We ran r2SCAN on Sr2Ca3Ir2 [C2/m] and found that its formation enthalpy is -0.24 eV per atom.

We ran PET-OMat-S (machine-learned potential) on AgCuAl3 [Imm2] and found that its mean atomic volume is 15.5 A^3/atom.

We ran PBEsol on CeCoSb₂ [P4/nmm] ((110) in-plane biaxial strain of +1.6%, no out-of-plane cell relaxation) and found that its magnetic moment per atom is 0.19 μ_B/atom.

When LaAuSe2 [Pc] is calculated with PBEsol, the mean atomic volume is 30.0 A^3/atom.

We ran SG4 on YAu₅Al₂ [I4/mmm] (at the lattice parameters of YPd₅Al₂) and found that its mean density of states in a window of roughly ±0.2 eV centred on EF is 0.397 states/eV per atom.

When Mg₅VO₆ [C2/m] is calculated with PBEsol+DMFT, the largest lasting magnetic moment of any d shell in the paramagnetic regime is 2.922 μ_B and the largest unscreened (instantaneous) d-shell local moment is 2.994 μ_B.

We ran SevenNet-0+D3(BJ) (machine-learned potential) on NaAlTe₂ [P3̄m1] and found that its B0 is 47 GPa.

When YCu₃B₂ [P6/mmm] is calculated with r2SCAN, the mean atomic volume is 11.9 A^3/atom.